| formula | space group | case | functional | ab-plane electron-phonon resistivity at 300 K [μΩ-cm] | c-axis ρe-ph at 300 K [μΩ-cm] | λ | electron mean free path at 300 K [nm] |
|---|---|---|---|---|---|---|---|
| L10 AgPd | P4/mmm | 1 + 1 superlattice | r²SCAN | 2.098 | 2.045 | 0.108 | 53.72 |
| VMoC2 | R3m | - | r²SCAN | 27.39 | 18.00 | 0.496 | 4.819 |
| TaMoC2 | R3m, no. 160 | - | r²SCAN | 31.12 | 20.11 | 0.663 | 4.380 |
| Au5Cu | P-62m | on the lattice of Au5Ag | r²SCAN | 6.143 | 7.306 | 0.366 | 14.90 |
| NiCu2 | I4/mmm, no. 139 | - | GGA-PBEsol | 2.859 | 3.000 | 0.132 | 25.86 |
| Ti2Ge | P4/nmm, no. 129 | - | r²SCAN | 31.63 | 106.6 | 0.483 | 3.257 |
| CaLa2Mg | P4/mmm | - | r²SCAN | 68.90 | 77.11 | 0.326 | 4.361 |
| SrNi2Ge2 | I4/mmm, no. 139 | - | r²SCAN | 42.84 | 42.63 | 0.904 | 3.144 |